| Compound | Symmetry | System | Theory | Remark | Result | experiment |
|---|---|---|---|---|---|---|
| tetragonal ordered Sn0.25Si0.75 | P-4m2, tetragonal | [100], [001] shear strain component = +1.8% | GFN1-xTB (tight binding) | - | E_strain 0.945 meV atom⁻¹; stress in shear 0.694 GPa | - |
| wurtzite zinc selenide | P63mc, hexagonal | (0001)-plane biaxial strain: +1.5%, cell clamped out of plane | PBE | - | calculated band-gap energy 1.1 eV | unstrained ZnSe (wurtzite, P63mc): band gap = 2.8 eV (300 K, direct) |
| monoclinic zinc metasilicate | Cm, monoclinic | - | r²SCAN | doubtful | hole effective mass (harmonic mean over directions) 1.435 mₑ | - |
| KNaGa2Te4 | I422 | +2% uniaxial strain along [110] | HSE06 | - | calculated band-gap energy 1.1 eV | - |